First-principles data

According to DFT-PBEsol, In2Al3P5 [No. 44] (-1% biaxial strain parallel to (100)) has a lowest optical phonon at the zone centre (negative if imaginary) of 59.94 cm⁻¹.

According to HSE06@PBE, SiGe5N8 [No. 6] (under uniaxial strain of +0.75% in the [001] direction) has a theoretical smallest direct gap of 3.971 eV.

According to PBEsol+SOC, an atomically thin sheet of TiBr2 (uniaxially strained by +2.4% along a shortest lattice vector, transverse dimensions unchanged) has an ionization energy of 4.36 eV.

According to DFT-PBE, Nb4MnAs [No. 124] has a net magnetic moment of 0.00 μB/atom.

At the DFT-PBEsol level, NaSnP [P63mc] shows a bulk modulus of 33 GPa.

At the DFT-PBE level, MnPd2Sb [No. 123] (spin-unpolarized) (remark: doubtful) shows a density of states within about 0.4 eV of the Fermi level of 1.483 states/eV per atom.

According to DFT-PBEsol, Nb [Im-3m] has a lattice constant a of 3.274 Å, a density of 8.791 g/cm³ and a mean distance to the nearest neighbour of 2.836 Å. As measured, Nb (Im-3m) has a = 3.301 Å (bcc, 298 K) and a density of 8.57 g/cm³ (bc cubic, 293 K).

At the DFT-PBEsol level, Li2CuBi [No. 225] (under an applied pressure of 12 GPa) shows a lattice constant a of 6.038 Å, a density of 8.642 g/cm³, a mean distance to the nearest neighbour of 2.615 Å, a shortest distance from Li to its first shell of neighbours of 2.615 Å, a longest distance from Li to its first shell of neighbours of 2.615 Å and a change in volume of -16.25 %.

According to GFN1-xTB (tight binding), Si5Ge3 [No. 215] (under uniaxial strain of -0.75% in the [110] direction) has a volume of 22.8 Å³/atom.

At the GW (G₀W₀@PBE) level, cubic ZrO2 [No. 225] shows a theoretical band gap of 4.80 eV. In experiments on it, the band gap is 5.8 eV (cubic fluorite, indirect).

At the PBE+D3(BJ) level, CdI2 [No. 166] shows a static dielectric constant of 10.4. As measured, CdI2 (phase not stated) has a static permittivity of 12.9 (in the basal plane, infrared reflectivity).

At the GFN1-xTB (tight binding) level, TaNb3Se8 [P2/m] (-1.5% uniaxial strain along [100]) shows a density of states within about 0.4 eV of the Fermi level of 1.246 states/eV per atom, an energy relative to the unstrained cell of 1.491 meV/atom and a uniaxial stress, positive in tension of -1.538 GPa.